Calculated properties

r²SCAN gives Sc4OsCl4 (C2/c) an energy of formation of -1.70 eV per atom.
r2SCAN+U predicts that Fe2O(SO4)2 (Cmce, #64) has an energy of formation of -1.58 eV per atom.